We ran r2SCAN on N at the O position next to a Zn vacancy in InGaZnO$_4$ (indium gallium zinc oxide) (space group P2/m, monoclinic) (with an ordered cation distribution, O site with local environment 2 Ga + 2 Zn, mean neighbour distance 2.03 Å, net spin moment 0 μB when the charge is -1 and 1 μB when it is -2, in a metastable geometry when it is -1) (remark: one charge is never the lowest (negative U); a lower electronic state was found; such energies were too low in their lab check) and found that its vertical PL energy, conduction band electron captured by the defect at q = -1 is 1.10 eV and its vertical absorption energy for exciting a valence band electron to the defect at charge -1 is 0.70 eV.

We ran PBEsol ΔSCF on HSE06 geometries on a Ga atom (bonded to 5 O at 1.85 to 2.03 Å; 3.6 Å from the defect's centre; 2.3 Å into the amorphous InGaZnO4 from the interface) at Sn on Ga's site with added H (charge +2; 1.1 Å into the amorphous InGaZnO4 from the interface) in a stack of amorphous Al$_2$O$_3$/amorphous InGaZnO$_4$ heterostructure (remark: atoms' shifts narrowly missed their lab check; one small model of the interface; includes a wider rearrangement of the stack) and found that its Ga 2p XPS peak shift toward higher binding energy from the average position inside the amorphous InGaZnO$_4$ before the defect is introduced is 0.22 eV, its initial-state component of the Ga 2p binding-energy shift, referenced to the average peak position inside the pristine a-InGaZnO$_4$ is 0.19 eV and its screening contribution to the Ga 2p binding-energy shift with respect to the average inside the a-InGaZnO$_4$ without the defect is 0.03 eV.

When the reaction AlH(CH3)2* → Al(CH3)2* + H* on Al/Ni-terminated NiAl(110) precovered with 2.4 acac per nm² (1.64 nm² cell, acac: acetylacetonate) is calculated with rev-vdW-DF2 (remark: this method missed its lab check on clean surfaces' barriers; the layer rearranges into a lower form than its reference), the reverse barrier height, E$_b$,rev, from products at infinite separation on the surface is 0.57 eV.

When the β polymorph of Ga$_2$O$_3$ (C2/m) with 6.3×10²⁰ selenium atoms per cm³ in place of 1.11% of its oxygen atoms (dopants neutral and periodically arranged, site beside 3 Ga, 1 of which tetrahedral, cell fixed at undoped r2SCAN, no SOC) is calculated with r2SCAN (remark: not checked against measurements), the computed Se p gap-level centroid, E − E$_{VBM}$ is 0.66 eV, the computed minimum energy of the Se p in-gap band above the VBM is 0.55 eV, the computed E$_{top}$ − E$_{VBM}$ of the Se p level in the gap is 0.76 eV, the Se p gap-state occupancy is 100 % and the Se localization of the in-gap Se-p level is 35 %.

When the saddle point for the gas-phase SiHI$_2$NH$_2$ + NH$_3$ → SiI$_2$(NH$_2$)$_2$ + H$_2$ protonolysis reaction (reaction path with 2S+1 = 1) is calculated with ωB97X-D3(BJ), the imaginary frequency ν‡ (absolute value) is 1508 cm-1, the length of the extra silicon-hydrogen bond connecting the two reaction partners is 1.86 Å, the Si-H MBO (additional reactant–reactant bond) is 0.20 and the sum of Hirshfeld charges on the atoms of the first reactant is -0.17 e.

We ran r2SCAN on an extra Zn in BPSG doped at 3 B and 2 P per 14 Si (charge 0 e, most stable site in each amorphous cell, cell-averaged) (remark: not checked against measurements; the glass is a bond-switching model) and found that its solution energy relative to bulk Zn is 1.09 eV and its formation energy with μ_Zn set to the energy of an isolated Zn atom is -0.38 eV.

When Mo replacing Ni at the (101) twin boundary in NiSi with the MnP structure (solute concentration at the boundary of 1 atom/1.01 nm²) is calculated with RPBE (remark: not checked against measurements; the fracture surfaces are metastable), the change in Griffith work of interfacial separation per solute atom (Rice-Wang, negative if embrittling), solute kept at the site where cleavage finds it is -0.62 eV.

When vanadium at the Ti position in rutile titania (space group P4$_2$/mnm, tetragonal) (charge 0, spin 1/2, about C2v symmetry, nucleus: O with 2 Ti at 1.89 Å and 1 V at 2.16 Å, 2.16 Å from the atom with the most spin) is calculated with DD-PBE0 on HSE06 geometries (remark: its structure isn't quite that of the measured centre), the a$_{iso}$(¹⁷O) is 0.44 MHz, the anisotropic ¹⁷O hyperfine coupling constant b (A∥ = a + 2b) is -0.36 MHz, the ¹⁷O quadrupole coupling constant is -1.78 MHz and the N↑ − N↓ in the atom's Voronoi cell is -0.003 electrons.

When one impact of a neutral 35 eV Ar atom on initially clean buckled-dimer Si(100)-p(2×2) with 10.2 Cl atoms added per nm² (0° incidence (along the normal), aimed 0.1 Å from the top Si atom, passing an Cl 1.0 Å above the top at 1.85 Å and an Si at the top at 0.10 Å, slab temperature 0 K, at the time the force on the projectile peaks) is calculated with RPBE on r²SCAN geometries (remark: not checked against measurements; one trajectory, not a mean), the potential energy V (zero for the slab at rest with the projectile far away) is 21.05 eV.

We ran TASK on interstitial O near the interface of Al2O3 on cation-terminated In0.5Ga0.5As(001) (5.8 Å into the amorphous Al2O3 from interface 1, the upper cation-terminated (001) face of In0.5Ga0.5As against Al2O3, bonded to 2 Al + 1 O at charge 0, bonded to 3 Al at charge -2) (remark: one site in one model; shallow levels aren't counted; includes a wider rearrangement of the stack) and found that its charge state stable throughout the band gap of In$_{0.5}$Ga$_{0.5}$As is -2 e.

We ran HISS on a Si dangling bond (backed by two Si and one Ge, a model of the Pb1 centre) with added Cl near the interface of Si$_{0.75}$Ge$_{0.25}$(001)/SiO$_2$ interface with Si$_{0.75}$Ge$_{0.25}$ pseudomorphically strained to Si (in the Si$_{0.75}$Ge$_{0.25}$, 1.0 Å away from interface 1) (remark: one site in one model; shallow levels aren't counted; a lower structure may be missing; its depth differs with its charge) and found that its charge state stable throughout the band gap of Si$_{0.75}$Ge$_{0.25}$ is 0.00 e.

When *CH$_3$OH → *CH$_3$O + *H on PF$_3$*-precovered Rh(111), 3.0 PF$_3$* nm⁻² (periodic surface cell of 1.01 square nanometres) is calculated with harmonic transition-state theory on rev-vdW-DF2 (remark: this method missed its lab check on clean surfaces' barriers; any barrier to entering the layer is left out), the log10 of the reactive uptake coefficient at 300 °C, excluding site blocking by the layer is -3.0.

We ran r²SCAN molecular dynamics on the recoil ejection of F from the surface of α-cristobalite SiO2(101) with 4.9 single silanols per nm², then modified (added HF: 4.9 per nm²) (kick along the outward normal to the F atom, which has no covalent bonds to the surface and lies 1.97 Å below the highest atom, 1.63 nm² cell at 0 K) (remark: not checked against measurements; may be off, as the trajectory didn't conserve energy well) and found that its residual outward E$_{trans}$ of escaped HF (est., E$_{recoil}$ = 3.608 eV) is 0.28 eV.

We ran rev-vdW-DF2 on SiH3SiH2SiH2 adsorbed on Si-terminated CoSi2(111) precovered with 1.8 PF3 per nm² (1.12 nm² cell) and found that its adsorbate net charge from Bader charge analysis is -0.07 e, its change in surface work function after adsorption is -0.39 eV and its upper end of the adsorbate's harmonic vibrational spectrum is 2182 cm-1.

We ran r2SCAN on an O atom (bonded to 1 In and 2 Ga; 3.46 Å from the defect) at an O vacancy (charge +2; the missing O was bonded to 1 In and 2 Ga; nearest metals Ga at 2.0 Å, Ga at 2.1 Å, In at 2.2 Å, Ga at 3.3 Å and Ga at 3.5 Å) in indium gallium oxide (amorphous, 1 In per 2 Ga) (remark: not checked against measurements; a learned potential made the glass; without the cell's charged background, about 0.2 eV higher per unit of positive charge; with the core hole its sign may differ) and found that its initial-state oxygen 1s core-electron binding energy minus its mean value in the film without defects is -0.19 eV and its initial-state ΔBE(O 1s) vs. the same atom without the defect is 0.03 eV.

We ran HSE06 on r²SCAN geometries on GaSb (F-43m) with Ge on 6.25% of the Ga sites (1.1×10²¹ cm⁻³) (periodic array of neutral dopants, at the undoped r2SCAN+rVV10 lattice, no spin-orbit coupling) (remark: this method missed its lab check; the sampled k-points may miss some valleys) and found that its upward shift of the absorption onset energy (pristine host, same electron density, uniform neutralising background) is 0.650 eV, its Drude effective mass of the pure host with as many conduction electrons on a homogeneous positive background is 0.201 m_e and its unscreened plasma energy ħω_p of the undoped host at the same electron density in jellium is 2.75 eV.

We ran a mean-field microkinetic model on RPBE//rev-vdW-DF2 (worse than guessing on published processes) on thermal ALD of MoSi$_2$ on Mo/Si-terminated tetragonal MoSi$_2$(110) from MoOCl$_4$, then SiH$_3$N(CH$_3$)$_2$ (doses: 10 Pa for 2 s then 100 Pa for 10 s, with 5 s purges) (remark: this model missed its lab check; some by-products' volatility is assumed; etching; that may be false, as this functional puts deposition too far uphill; the amount may depend on the film's assumed reach; etching may be this functional's error) and found that its net Mo GPC at 300 °C is -0.18 atoms/nm², its net Si GPC at 300 °C is -0.36 atoms/nm², its net Mo GPC at 400 °C is -2.0 atoms/nm² and its net Si GPC at 400 °C is -4.1 atoms/nm².

We ran r2SCAN on an In atom (bonded to 5 O; 2.38 Å from the defect) at interstitial H (charge -1; as a hydroxyl; nearest metals In at 2.4 Å, In at 2.7 Å, In at 2.7 Å, In at 3.3 Å and In at 3.4 Å) in indium zinc oxide (amorphous, 2 In per 1 Zn) (remark: not checked against measurements; a learned potential made the glass; it may ionize in a larger cell; metals trap two of the electrons, and in HSE06 such forms are almost never as stable as charge +1; without the cell's charged background, about 0.2 eV higher per unit of positive charge; with the core hole its sign may differ) and found that its initial-state indium 1s core-electron binding energy minus its mean value in the film without defects is -0.12 eV and its initial-state ΔBE(In 1s) vs. the same atom without the defect is 0.40 eV.

When interstitial nitrogen at the commensurate interface between Ru(0001) and silicon-terminated CoSi$_2$(111) (areal solute density 1/0.86 nm⁻², commensurate 7:13 surface cells, θ = 5.2°, ε(Ru) = 2%, 2%) is calculated with RPBE (remark: the same calculation in r2SCAN missed its lab check; an idealized interface, with no sites tried inside the Ru; the conductor would break within itself first), the Rice-Wang embrittlement energy per solute atom, signed negative for embrittlers and positive for cohesion enhancers, solute ending up on the CoSi$_2$ fracture surface is -0.75 eV.

We ran HSE06 on r²SCAN geometries on an O atom (bonded to 2 In and 1 Zn; 3.21 Å from the defect) at an O vacancy with one H 3.1 Å away (charge -1; as H on metal; the missing O was bonded to 1 In, 1 Ga and 2 Zn; the metals nearest to the vacant site are In at 1.7 Å, In at 2.1 Å, Zn at 2.2 Å, Ga at 2.7 Å and Zn at 3.2 Å) in a-InGaZnO (In:Ga:Zn = 1:1:2) (remark: such values missed their lab check; a learned potential made the glass; metals trap two of the electrons, and in HSE06 such forms are almost never as stable as charge +1; includes a lasting rearrangement of the glass; the sign means little, as η is near 1) and found that its electric quadrupole coupling constant C_Q of the O-17 nucleus is 2.25 MHz.

When Cd at the Ga position next to Si at the Ga position in wurtzite gallium(III) nitride (global-minimum configuration found for each charge state) is calculated with HSE06 (remark: not checked against measurements), the change in defect formation energy at -1.5% volumetric strain under hydrostatic deformation, charge state +1, Fermi level at the VBM is 59 meV, the change in defect formation energy at +1.5% volumetric strain under hydrostatic deformation, charge state +1, Fermi level at the VBM is -58 meV, the formation energy at -2% (001) biaxial strain relative to the unstrained crystal, charge state +1, Fermi level at the valence band maximum is 133 meV, the formation energy at +2% (001) biaxial strain relative to the unstrained crystal, charge state +1, Fermi level at the valence band maximum is -42 meV, the change in defect formation energy at -1% strain under uniaxial stress along [100] for charge state +1, most favorable orientation, Fermi level at the VBM is 28 meV and the change in defect formation energy at +1% strain under uniaxial stress along [100] for charge state +1, most favorable orientation, Fermi level at the VBM is -31 meV.

We ran DD-r²SCAN on Ca at the Y position next to Ca at the Y position in cubic yttrium(III) oxide (global-minimum configuration found for each charge state) (remark: not checked against measurements) and found that its relaxation volume ΔV$_{rel}$ of the 0 charge state is 7.1 Å3, its minimum dE_f/dε over defect orientations for biaxial tensile strain in the (001) plane, charge state 0 is -191 meV/%, its (dE_f/dε_∥)_max over orientations, (001) biaxial strain, tension positive, q = 0 is -5 meV/%, its minimum ∂E$_{form}$/∂ε over orientations, uniaxial tension along [110] with lateral relaxation, charge state 0 is -92 meV/% and its dE_f/dε for uniaxial stress ∥ [110] (ε > 0 in tension, q = 0, max. over orientations) is 27 meV/%.

When a ferroelectric Pca2_1 HfO$_2$(001) film sandwiched between Ti-terminated TiN(111) electrodes under short-circuit conditions (8 cation planes thick, rock-salt TiN strained to fit the film, abrupt single-domain model, polarization counted from cubic fluorite, with 1 O added for each outermost cation at its top interface, polarized away from the top interface) is calculated with LDA on r²SCAN+rVV10 geometries (remark: the same calculation in HSE06 missed its lab check), the electron Schottky barrier height with polarization pointing away from the interface is 1.29 eV, the electron barrier height for polarization directed toward the interface is 1.07 eV, the E$_F$ − E$_V$ at the interface that the polarisation points away from is 3.00 eV and the Φ$_p$ (P pointing toward the interface) is 3.22 eV.

When the gas-phase protolysis Ni(CH2CHCH2)Cp + PH3 → Ni(CH2CHCH2)(PH2) + CpH is calculated with transition-state theory with Eckart tunneling on ωB97M-V//ωB97X-D3(BJ) (remark: this method missed its lab check on rates), the log10(k$_∞$/cm³ molecule⁻¹ s⁻¹) at 100 °C is -28.8, the log10(k$_∞$/cm³ molecule⁻¹ s⁻¹) at 200 °C is -25.6, the log10(k$_∞$/cm³ molecule⁻¹ s⁻¹) at 300 °C is -23.4 and the log10(k$_∞$/cm³ molecule⁻¹ s⁻¹) at 400 °C is -21.9.